With transition-state theory with Eckart tunneling on ωB97M-V//ωB97X-D3(BJ), we obtain for the gas-phase oxidative addition of SiH2Cl2 to Ir(acac) to give Ir(SiH2Cl)(acac)Cl (acac: acetylacetonate) (remark: this method missed its lab check on rates; in ωB97M-V at 300 °C it's limited by collisions, so only an upper bound; overstated, as the saddle lies below the reactants; may be far slower at low pressure) a log10 k at 100 °C (high-pressure limit, k in cm³ molecule⁻¹ s⁻¹) of -9.6, a log10 k at 200 °C (high-pressure limit, k in cm³ molecule⁻¹ s⁻¹) of -9.5, a log10 k at 300 °C (high-pressure limit, k in cm³ molecule⁻¹ s⁻¹) of -9.5 and a log10 k at 400 °C (high-pressure limit, k in cm³ molecule⁻¹ s⁻¹) of -9.5.
With transition-state theory with Eckart tunneling on PBE0-D3(BJ)//ωB97X-D3(BJ), we obtain for the vapor-phase oxidative addition (OA) step Ir(CH2CHCH2)(CO)2 + NH3 → IrH(CH2CHCH2)(NH2)(CO)2 (remark: the same calculation in ωB97M-V missed its lab check on rates; may be far slower at low pressure) a log10 k at 100 °C (high-pressure limit, k in cm³ molecule⁻¹ s⁻¹) of -32.3, a log10 k at 200 °C (high-pressure limit, k in cm³ molecule⁻¹ s⁻¹) of -28.4, a log10 k at 300 °C (high-pressure limit, k in cm³ molecule⁻¹ s⁻¹) of -25.8 and a log10 k at 400 °C (high-pressure limit, k in cm³ molecule⁻¹ s⁻¹) of -23.9.
With transition-state theory with Eckart tunneling on r²SCAN-D4//ωB97X-D3(BJ), we obtain for the bimolecular gas-phase abstraction step SiH3 + MoCl4 → SiH3Cl + MoCl3 (remark: not checked against measurements; in ωB97M-V at 300 °C it's limited by collisions, so only an upper bound; overstated, as the saddle lies below the reactants) a log10 k at 100 °C (high-pressure limit, k in cm³ molecule⁻¹ s⁻¹) of -10.2, a log10 k at 200 °C (high-pressure limit, k in cm³ molecule⁻¹ s⁻¹) of -10.9, a log10 k at 300 °C (high-pressure limit, k in cm³ molecule⁻¹ s⁻¹) of -11.4 and a log10 k at 400 °C (high-pressure limit, k in cm³ molecule⁻¹ s⁻¹) of -11.7.
Calculations on the gas-phase oxidative addition Co(CO)3 + H2 → CoH2(CO)3 with transition-state theory with Eckart tunneling on PBE0-D3(BJ)//ωB97X-D3(BJ) (remark: the same calculation in ωB97M-V missed its lab check on rates; a lower saddle may exist; may be far slower at low pressure) yield a log10 k at 100 °C (high-pressure limit, k in cm³ molecule⁻¹ s⁻¹) of -16.8, a log10 k at 200 °C (high-pressure limit, k in cm³ molecule⁻¹ s⁻¹) of -15.7, a log10 k at 300 °C (high-pressure limit, k in cm³ molecule⁻¹ s⁻¹) of -14.9 and a log10 k at 400 °C (high-pressure limit, k in cm³ molecule⁻¹ s⁻¹) of -14.4.
Calculations on the metathesis reaction WCl6 + AlH3 → WHCl5 + AlH2Cl in the gas phase with transition-state theory with Eckart tunneling on ωB97M-V//ωB97X-D3(BJ) (remark: not checked against measurements; part of the path wasn't followed, so the barrier may be higher) yield a log10 k at 100 °C (high-pressure limit, k in cm³ molecule⁻¹ s⁻¹) of -14.5, a log10 k at 200 °C (high-pressure limit, k in cm³ molecule⁻¹ s⁻¹) of -14.0, a log10 k at 300 °C (high-pressure limit, k in cm³ molecule⁻¹ s⁻¹) of -13.7 and a log10 k at 400 °C (high-pressure limit, k in cm³ molecule⁻¹ s⁻¹) of -13.4.
With transition-state theory with Eckart tunneling on ωB97M-V//ωB97X-D3(BJ), we obtain for the gas-phase reaction HfCp2Cl2 + Si(OH)2(OSiH3)2 → Hf(OSi(OH)(OSiH3)2)CpCl2 + CpH (second reactant: a molecular model of a geminal silanol; surface modeled: silica) (remark: not checked against measurements) a log10 k at 100 °C (high-pressure limit, k in cm³ molecule⁻¹ s⁻¹) of -23.1, a log10 k at 200 °C (high-pressure limit, k in cm³ molecule⁻¹ s⁻¹) of -22.0, a log10 k at 300 °C (high-pressure limit, k in cm³ molecule⁻¹ s⁻¹) of -21.2 and a log10 k at 400 °C (high-pressure limit, k in cm³ molecule⁻¹ s⁻¹) of -20.7.
With transition-state theory with Eckart tunneling on r²SCAN-D4//ωB97X-D3(BJ), we obtain for the gas-phase ligand exchange CuCl + AlH(CH3)2 → CuH + Al(CH3)2Cl (remark: not checked against measurements; in ωB97M-V at 300 °C it's limited by collisions, so only an upper bound; overstated, as the saddle lies below the reactants; the pair may be trapped as a complex) a log10 k at 100 °C (high-pressure limit, k in cm³ molecule⁻¹ s⁻¹) of -9.4, a log10 k at 200 °C (high-pressure limit, k in cm³ molecule⁻¹ s⁻¹) of -9.4, a log10 k at 300 °C (high-pressure limit, k in cm³ molecule⁻¹ s⁻¹) of -9.3 and a log10 k at 400 °C (high-pressure limit, k in cm³ molecule⁻¹ s⁻¹) of -9.3.
Calculations on the gas-phase reaction MoOCl4 + Si(CH3)(OSiH3)3 → MoO(CH3)Cl3 + SiCl(OSiH3)3 (second reactant: a molecular model of a methyl; surface modeled: a low-k organosilicate) with transition-state theory with Eckart tunneling on PBE0-D3(BJ)//ωB97X-D3(BJ) (remark: not checked against measurements) yield a log10 k at 100 °C (high-pressure limit, k in cm³ molecule⁻¹ s⁻¹) of -40.0, a log10 k at 200 °C (high-pressure limit, k in cm³ molecule⁻¹ s⁻¹) of -35.0, a log10 k at 300 °C (high-pressure limit, k in cm³ molecule⁻¹ s⁻¹) of -31.8 and a log10 k at 400 °C (high-pressure limit, k in cm³ molecule⁻¹ s⁻¹) of -29.4.